DFT results

Q: What does B2GP-PLYP-D3(BJ)//ωB97X-D3(BJ) give for the gas-phase dissociation disilazane → NSi2H6 + H (remark: not checked against measurements)?
A: The bond dissociation energy at 0 K is 4.63 eV.

Task: estimate the CCSD(T)//ωB97X-D3(BJ) result for the Ge–O bond in gas-phase GeO (remark: not checked against measurements; an atom's spin-orbit lowering may be too small).
Answer: bond dissociation energy at 0 K 6.79 eV